Simulation summary

When the aqueous cleavage of the Si-F bond of Si(OSiH3)(OH)2-F (a cluster model of fluorinated SiO2) by water (3 additional explicit water molecules, pure water, associative mechanism) is calculated with DLPNO-CCSD(T)/CBS//B3LYP-D4 plus ωB97M-V/SMD solvation (remark: this method missed its lab check; the change with temperature is unreliable), the log10 of the Eyring rate per bond in s⁻¹ (80 °C, in pure water) is -1.1 and the log10 of the Eyring rate per bond in s⁻¹ (160 °C, in pure water) is -0.2. When Sn on Ru's site at the intrinsic stacking fault on (111) in Ru (Fm-3m) is calculated with r2SCAN (VASP) (remark: this method missed its lab check; the reference site may not be converged), the change in the fault energy per 1% of sites (estimated for a dilute random solution) is 35.8 mJ/m². We ran transition-state theory on r2SCAN+rVV10 on the reaction Ru(chd)(CO)3 → C9H7O3Ru* + H* (by C-H scission; Ru(chd)(CO)3 = tricarbonyl(1,3-cyclohexadiene)ruthenium) on OH-covered Cu₂O(100) (5.6 bridging OH per nm²), a model for native Cu oxide (lateral cell area 1.43 nm², under 10 Pa of gas) (remark: this method missed its lab check on sticking probabilities; a lower path may exist; with estimated vibrations) and found that its log10 of the prefactor of the reaction from the adsorbed state in s⁻¹ (250 °C) is 12.1 and its log10 of the rate constant of the reaction from the adsorbed state in s⁻¹ (250 °C) is -5.2. We ran B2GP-PLYP-D3(BJ)//ωB97X-D3(BJ) on gaseous HfH2Cl2 (name: dichlorodihydridohafnium) (remark: not checked against measurements) and found that its vertical ionization energy is 11.14 eV, its adiabatic ionization energy (the cation is rearranged) is 9.04 eV, its vertical electron affinity is 0.57 eV, its adiabatic electron affinity is 0.80 eV and its anion vertical detachment energy is 1.38 eV. We ran LAK on r2SCAN geometries on InGaZnO4 (R3m) with Hf on 11.1% of the Zn sites (1.4×10²¹ cm⁻³) (crystal with Ga and Zn in separate layers, periodic array of neutral dopants, at the undoped r2SCAN lattice, no spin-orbit coupling) (remark: the same calculation in HSE06 missed its lab check) and found that its theoretical change in the band gap (undoped host with as many electrons in jellium) is 0.033 eV, its rise of the absorption edge (undoped host with as many electrons in jellium) is 1.894 eV, its optical effective mass (undoped host with as many electrons in jellium) is 0.623 m_e and its unscreened plasma energy (undoped host with as many electrons in jellium) is 2.46 eV. When the reaction SiCl4(g) → SiCl3* + Cl* (dissociative adsorption; SiCl3 goes to the Si atom and Cl to the C atom) at an atom of a step's edge and a top atom bonded to it (bare C and bare Si) on 4H-SiC(0001) with bilayer-height steps and H termination away from the reaction site (periodic surface cell, 2.62 nm²) is calculated with RPBE//r2SCAN+rVV10 (remark: not checked against measurements), the adsorption energy before reaction (negative if bound) is 0.26 eV and the reaction energy (from the separated reactants to the product) is 0.21 eV. We ran r2SCAN+rVV10//rev-vdW-DF2 on the reaction Al(Me-amd)(C2H5)* → Al(C2H5)* + Me-amd* on Al/Ir-terminated IrAl(110) (Me-amd: N,N'-dimethylacetamidinate) (remark: the same calculation in rev-vdW-DF2 missed its lab check; the saddle has no imaginary mode on a rigid slab) and found that its activation barrier from the adsorbed reactant is 0.26 eV. When an O atom (bonded to 3 In and 1 Zn; 3.39 Å from the defect) at an O vacancy (charge +2; the missing O was bonded to 2 In, 1 Ga and 1 Zn; nearest metals Ga at 2.1 Å, Zn at 2.4 Å, In at 2.4 Å, In at 2.6 Å and Ga at 3.2 Å) in amorphous indium gallium zinc oxide with an atomic ratio of In:Ga:Zn = 2:1:2 is calculated with r²SCAN (remark: such values missed their lab check; a learned potential made the glass), the quadrupole coupling C_Q of ¹⁷O is 1.17 MHz and the field-gradient asymmetry η is 0.62.